DFT results

Task: estimate the transition-state theory on ωB97M-V//r2SCAN+rVV10 result for the reaction Ru(EtCp)* + H2 → RuH(EtCp)* + H* (with that H on an atom that held the fragment) on methylated amorphous SiO2 (a model of SiOCH), with 2.8 Si-CH3 and 1.4 OH per nm², carrying the product of O-H* + Ru(EtCp)(NC4H4) → O-Ru(EtCp)* + pyrrole (supercell area 1.45 nm², p_gas = 10 Pa) (remark: not checked against measurements; one patch of a glass that a learned potential made; the reference surface relaxed to a lower form; the slab may have a lower form).
Answer: Arrhenius activation energy of the reaction from the adsorbed state (250 °C) 1.06 eV, log10 of the rate constant of the reaction from the adsorbed state in s⁻¹ (250 °C) 2.8, log10 of the reverse rate constant in s⁻¹ (250 °C) 12.0 and log10 of the forward rate per site in s⁻¹, ignoring the reverse reaction (250 °C) -2.5